First-principles data

compound  case  method  remark  result
freestanding (101)-oriented rutile TiO$_{2}$ (P42/mnm) film 4 cation layers thick  bare  r2SCAN on r2SCAN+rVV10 geometries  not checked against measurements  surface energy σ (mean of both faces) 1.21 J m-2; absolute value of the vacuum-level discontinuity across the film 0.00 eV
C grain-boundary diffusion in fcc Rh along the Σ5 (310)[001] symmetric tilt boundary  -  r²SCAN  this method missed its lab check  substitutional C energy relative to the most stable C site there 1.48 eV; interstitial carbon energy relative to the most stable carbon state there 0.00 eV
Si–O bond cleavage in SiH(OH)$_{2}$–OSiH$_{3}$ (HSQ cluster model) by H$_{3}$PO$_{4}$ in aqueous solution  3 further explicit waters, etchant at 1 mol/L, associative path  LC-ωPBE-D3(BJ)/SMD//B3LYP-D4  this method missed its lab check  G$_{rel}$ of the product complex (25 °C, reference: infinitely separated reactants) 28.5 kJ/mol
free pair of neutral carbon and oxygen atoms  lowest electronic state found, relative to the separate atoms  scalar-relativistic LDA  not checked against measurements  interaction energy at a separation of 0.6 Å 60.62 eV; interaction energy at a separation of 0.7 Å 21.92 eV; interaction energy at a separation of 0.8 Å 2.134 eV; interaction energy at a separation of 0.9 Å -7.480 eV; interaction energy at a separation of 1 Å -11.64 eV
surface reaction cyclo[CH(SiI$_{2}$)CHCHCHCH](ads) → cyclo[CH(SiI)CHCHCHCH](ads) + I(ads) on CoSi(100) with mixed Co/Si termination  -  r2SCAN+rVV10//rev-vdW-DF2  the same calculation in rev-vdW-DF2 missed its lab check; a bond is so stretched that an adsorbate may be little more than its pieces; the slab's lower magnetic state isn't used  intrinsic activation energy of the surface step, from the adsorbed reactant 0.46 eV
Al(CH$_{3}$)$_{3}$I* on Mo(321)  -  RPBE//rev-vdW-DF2  the same calculation in rev-vdW-DF2 missed its lab check; some starts fell apart, so it may be short-lived  formation energy referenced to solid Al and gas-phase CH$_{4}$, HI and H$_{2}$ -0.08 eV
β-Si$_{3}$N$_{4}$(0001) (NH$_{2}$: 6.0 nm⁻², NH: 6.0 nm⁻²)  band of the N-C stretch of CH3 bonded to N (mixed with the C-C stretch of CH3 bonded to C; the 2nd highest in wavenumber of 3 such; one mode per cell) at the reacting site after the step N-H* + Hf(NEtMe)4 → N-Hf(NEtMe)3* + HNEtMe, 1.5 nm² cell  rev-vdW-DF2  the product may have lower forms  avg. bond length (stretching bonds) 1.456 Å
silicon (100) surface, 2×1 dimer reconstruction, with one hydrogen atom on each dimer atom  reaction Ru(cymene)(chd) → Ru(cymene)* + chd (Ru(cymene)(chd) = (1,3-cyclohexadiene)(p-cymene)ruthenium), 1.18 nm² cell, gas at 10 Pa  transition-state theory on HSE06-D3(BJ)//r2SCAN+rVV10  r2SCAN+rVV10 missed its lab check on sticking probabilities; a lower path may exist; crowded by its periodic images  Arrhenius E$_{a}$ of the reaction from the adsorbed state at 250 °C 1.60 eV; common logarithm of the forward reaction rate coefficient (per second, from the adsorbed state) at 250 °C -2.4; log10 of the reaction probability at 250 °C -12.8
dissociation of adsorbed HCOO into adsorbed CO$_{2}$ and H on Cu(111)  -  harmonic transition-state theory on r2SCAN+rVV10//rev-vdW-DF2  the same calculation in rev-vdW-DF2 missed its lab check on barriers  log₁₀ of the forward rate constant k$_{f}$ (s⁻¹) at 200 °C 2.7; log₁₀ of the forward rate constant k$_{f}$ (s⁻¹) at 300 °C 4.6; log₁₀ of the forward rate constant k$_{f}$ (s⁻¹) at 400 °C 6.0; common logarithm of the rate constant of the back reaction in s⁻¹ per site, at 300 °C and unit coverages 5.0
a-In–Ga–Zn–O with cation ratio In:Ga:Zn = 4:2:3  Zn atom (bonded to 3 O; to 4 O without the defect; 1.73 Å from the defect) at an O vacancy holding one H (charge -1; as H on metal; the missing O was bonded to 2 In and 2 Ga; nearest metals In at 1.5 Å, Zn at 1.7 Å, In at 2.3 Å, Ga at 2.8 Å and Ga at 3.7 Å)  r²SCAN  such values missed their lab check; a learned potential made the glass; metals trap two of the electrons, and in HSE06 such forms are almost never as stable as charge +1; the sign means little, as η is near 1  ⁶⁷Zn quadrupole coupling constant (C_Q) 20.0 MHz; EFG asymmetry parameter η 0.97
interstitial P in amorphous TiN  relaxed from the largest voids, mean over sites  PBEsol on r2SCAN geometries  the same calculation in r2SCAN missed its lab check; a learned potential made the glass; some hops don't start from their lowest state; single hops understate the barrier to diffusion  minimum migration energy for one hop 1.72 eV; saddle-point solution energy of the lowest-barrier hop vs. bulk P 1.31 eV
Br-loss channel forming InHBr⁻ in DEA to gaseous InHBr$_{2}$  -  CCSD(T)//ωB97X-D3(BJ)  not checked against measurements  thermochemical threshold at 0 K 1.10 eV
aqueous-phase hydrolysis of the Si-O linkage by water in the Si(OH)$_{3}$-OSiH$_{3}$ cluster representing SiO$_{2}$  no further explicit waters, etchant at 1 mol/L, associative path  LC-ωPBE-D3(BJ)/SMD//B3LYP-D4  this method missed its lab check; the change with temperature is unreliable  log10(k$_{Eyring}$/s⁻¹) per bond at 80 °C in pure water -9.2; log10(k$_{Eyring}$/s⁻¹) per bond at 160 °C in pure water -6.1
wurtzite Al$_{0.67}$Sc$_{0.33}$N(0001) thin-film capacitor with its top and bottom Ir(110) electrodes shorted together  8 cation planes thick, ordered alloy with zigzag chains of the rarer cation, fcc Ir strained to fit the film, abrupt single-domain model  RPBE on r2SCAN+rVV10 geometries  not checked against measurements  electric field across the film thickness (negative when opposing the polarisation) -3.5 MV/cm
bare TiN(100)  tetrakis(dimethylamido)molybdenum adsorbed on a full inhibitor layer of butanethiol (bound by BuSH → C4H9S* + ½ H2; 5.6 per nm²), 1.78 nm² cell, gas at 10 Pa  transition-state theory on r2SCAN+rVV10  not checked against measurements; the reference layer relaxed to a lower form; with estimated vibrations  log10 of the equilibrium fractional coverage by the intact molecule at 250 °C, ignoring reactions -9.9
gaseous tBu-amd  name: the neutral radical of the N,N'-di-tert-butylacetamidinato ligand  r2SCAN-D4//ωB97X-D3(BJ)  this method's mean absolute error is over its lab check's limit  EA_adiab 1.88 eV